tetragonal Zn₂SiS₄ (#82) by HSE06 -> computed energy gap 3.87 eV
rhombohedral Ga₂CuLi₂ (#166) by r2SCAN -> G 46 GPa, Young's modulus E 111 GPa
orthorhombic Ni₄Y₃P₄ (#71) by r2SCAN -> density ρ 6.12 g/cm^3, decomposition energy ΔEd (compound minus competing phases) 12 meV atom⁻¹, atomisation energy per atom 5.28 eV/atom, DOS(EF) 0.40 per eV per atom
La5RuTe4 (C2/m), (31-2) surface by r2SCAN -> surface energy per unit area 0.45 J/m²
monoclinic Zr₄ScTe₂Se₆ (#12) by r2SCAN -> computed energy gap 0.00 eV
tetragonal RhLaGe (#129) by r2SCAN -> volume per atom 22.0 Å³/atom
trigonal HfLaSbO₆ (#149), (0001) slab by r2SCAN -> surface energy per unit area 1.11 J/m²
orthorhombic Al₇In₈Zn₈BO₃₂ (#42), (0 0 1) slab by r2SCAN -> surface energy per unit area 1.24 J/m²
tetragonal ordered CuIn₀.₅Al₀.₅Te₂ (#82) by r2SCAN -> E_form -0.40 eV/atom
tetragonal ordered AlSb₀.₅P₀.₅ (#115) by r2SCAN -> computed energy gap 0.97 eV
monoclinic GaCdCuS₃ (#8), (5 1 2̄) slab by r2SCAN -> surface energy per unit area 0.50 J/m²
cubic Co₂₄Fe₇As (#221) by r2SCAN -> density ρ 8.78 g/cm^3, decomposition energy ΔEd (compound minus competing phases) 116 meV atom⁻¹, atomisation energy per atom 4.65 eV/atom, DOS(EF) 0.52 per eV per atom